First-principles data

methylated amorphous SiO2 (a model of SiOCH), with 2.8 Si-CH3 and 1.4 OH per nm², reaction O-H* + Hf(MeCp)2Me(OMe) → O-Hf(MeCp)2(OMe)* + CH4 (Hf(MeCp)2Me(OMe) = methoxo(methyl)bis(methylcyclopentadienyl)hafnium), 1.45 nm² cell
functional: r2SCAN+rVV10
remark: one patch of a glass that a learned potential made; the slab may have a lower form
newly formed Hf-O bond length in the product: 1.99 angstrom

amorphous HfO2 with 6.7 OH per nm², reaction OH* + BuPO3H2 → O2P(OH)Bu* + H2O (BuPO3H2 = butylphosphonic acid), 1.19 nm² cell
functional: r2SCAN+rVV10
remark: one patch of a glass that a learned potential made
newly formed Hf-O bond length in the product: 2.18 angstrom